Li2CuIn in F-43m, No. 216; DFT-LDA; wavenumber of the lowest-lying optical phonon at the Brillouin zone centre (negative if imaginary) 159.6 1/cm
Ni4Au3In3 in P2/m, No. 10; GGA-PBEsol; wavenumber of the lowest-lying optical phonon at the Brillouin zone centre (negative if imaginary) 50.26 1/cm
NaBeAs in P63/mmc, No. 194, -2% biaxial strain in the (10-10) plane; r2SCAN meta-GGA; wavenumber of the lowest-lying optical phonon at the Brillouin zone centre (negative if imaginary) 71.97 1/cm; average high-frequency dielectric constant 7.137; zero-frequency electronic refractive index (directional average) 2.671
BaAu2Si in P63/mmc; r2SCAN meta-GGA; wavenumber of the lowest-lying optical phonon at the Brillouin zone centre (negative if imaginary) 33.90 1/cm